First-principles data

Task: estimate the PW91 result for the (100) tetragonal LaPt2GeSi surface (P4/nmm) (slab thickness = 6.5 Å) (remark: doubtful: it includes the strain energy of another functional's geometry).
Answer: surface energy γ 1.20 J/m2

Q: What does r2SCAN give for the (110) orthorhombic Fe2CoNiB2 surface (Fmm2) (slab thickness = 7.1 Å) (remark: doubtful: it includes the strain energy of another functional's geometry)?
A: The surface energy γ is 2.44 J/m2.

Task: estimate the r2SCAN result for the (110) rutile WO2 surface (P42/mnm) (slab thickness = 3.5 Å).
Answer: surface energy γ 1.65 J/m2

Q: What does PBEsol give for the (0001) surface of MnFe2 (P-3m1) (4.8 Å film)?
A: The surface energy γ is 2.90 J/m2.

Q: What does PBE give for the (11-20) surface of delafossite LaCuO2 (R-3m) (3.9 Å film)?
A: The surface energy γ is 0.58 J/m2.

Task: estimate the r2SCAN result for the (11-20) surface of In5N2P3 (R3m) (3.9 Å film).
Answer: surface energy γ 0.49 J/m2

Q: What does PET-OMat-S (machine-learned potential) give for the (101) theta-Al2Cu surface (slab thickness = 3.8 Å)?
A: The surface energy γ is 1.09 J/m2.

Task: estimate the PET-OMat-S (machine-learned potential) result for the (010) surface of HfIn (Pnma) (8.2 Å film).
Answer: surface energy γ 1.22 J/m2

Q: What does PBEsol give for the (11-20) rhombohedral GaAlO3 surface (R3c) (slab thickness = 9.8 Å)?
A: The surface energy γ is 1.82 J/m2.

Q: What does vdW-DF-cx give for the (110) chalcopyrite ZnSnP2 surface (I-42d) (slab thickness = 7.9 Å)?
A: The surface energy γ is 0.91 J/m2.

Q: What does PBE give for the (010) monoclinic Ge5STe4 surface (Cm) (slab thickness = 8.1 Å) (remark: doubtful: it includes the strain energy of another functional's geometry)?
A: The surface energy γ is 0.15 J/m2.

Task: estimate the optB86b-vdW result for the (0001) D019 Zr3Al surface (slab thickness = 7.5 Å) (remark: doubtful: it includes the strain energy of another functional's geometry).
Answer: surface energy γ 1.95 J/m2

Q: What does r2SCAN give for the (001) surface of NaSbO2 (C2/c) (8.7 Å film)?
A: The surface energy γ is 0.46 J/m2.

Task: estimate the PBE result for the (10-10) trigonal Ti2NbCN2 surface (P-3m1) (slab thickness = 5.3 Å).
Answer: surface energy γ 2.55 J/m2

Q: What does PBE give for the (110) monoclinic CSi4 surface (C2/m) (slab thickness = 9.5 Å)?
A: The surface energy γ is 1.01 J/m2.

Q: What does PET-OMAD-S (machine-learned potential) give for the (11-20) trigonal GaAlN2 surface (P3m1) (slab thickness = 6.3 Å)?
A: The surface energy γ is 2.06 J/m2.

Task: estimate the LDA result for the (001) surface of FeB-type MnB (Pnma) (4.1 Å film) (remark: doubtful: it includes the strain energy of another functional's geometry).
Answer: surface energy γ 3.99 J/m2

Q: What does PET-OMat-S (machine-learned potential) give for the (110) monoclinic TiMoNi4 surface (C2/m) (slab thickness = 10.1 Å)?
A: The surface energy γ is 2.57 J/m2.

Q: What does PET-OMat-S (machine-learned potential) give for the (010) MnP-type PdSi surface (Pnma) (slab thickness = 5.2 Å)?
A: The surface energy γ is 1.17 J/m2.

Task: estimate the r2SCAN result for the (100) tetragonal In3PAs2 surface (I-4m2) (slab thickness = 6.4 Å).
Answer: surface energy γ 0.66 J/m2

Task: estimate the r2SCAN result for the (11-20) surface of TiNbAlC (P63mc) (4.6 Å film) (remark: doubtful: it includes the strain energy of another functional's geometry).
Answer: surface energy γ 2.62 J/m2

Q: What does PBE give for the (010) orthorhombic Si2P2O surface (Cmc21) (slab thickness = 12.7 Å)?
A: The surface energy γ is 0.73 J/m2.

Task: estimate the PET-OMat-S (machine-learned potential) result for the (100) MnP-type CrP surface (slab thickness = 10.7 Å).
Answer: surface energy γ 2.49 J/m2

Q: What does PBE give for the (11-20) trigonal Cd2ZnSeTe2 surface (P3m1) (slab thickness = 8.8 Å) (remark: doubtful: it includes the strain energy of another functional's geometry)?
A: The surface energy γ is 0.19 J/m2.

Q: What does PBE give for the (110) tetragonal Nb2WCrN2 surface (P4mm) (slab thickness = 6.5 Å) (remark: doubtful)?
A: The surface energy γ is 2.24 J/m2.

Task: estimate the MACE-MPA-0 (machine-learned potential) result for the (001) surface of Ni2AuSn (Cmcm) (8.6 Å film).
Answer: surface energy γ 1.00 J/m2

Q: What does PBEsol give for the (010) orthorhombic Ti2SO surface (Imm2) (slab thickness = 9.2 Å)?
A: The surface energy γ is 1.88 J/m2.

Task: estimate the PBEsol result for the (010) orthorhombic TiNbO4 surface (Cmmm) (slab thickness = 10.1 Å).
Answer: surface energy γ 0.63 J/m2

Q: What does PBEsol give for the (100) tetragonal In2GaAs3 surface (I-4m2) (slab thickness = 6.3 Å)?
A: The surface energy γ is 0.62 J/m2.

Q: What does PBEsol give for the (010) orthorhombic Hf2Ti2NbN5 surface (Imm2) (slab thickness = 8.8 Å)?
A: The surface energy γ is 1.56 J/m2.

Q: What does r2SCAN give for the (010) orthorhombic TiTaAl4 surface (Amm2) (slab thickness = 7.8 Å)?
A: The surface energy γ is 1.93 J/m2.

Q: What does PET-OMAD-S (machine-learned potential) give for the (100) tetragonal Ca3Hg2 surface (P4/mbm) (slab thickness = 4.2 Å)?
A: The surface energy γ is 0.66 J/m2.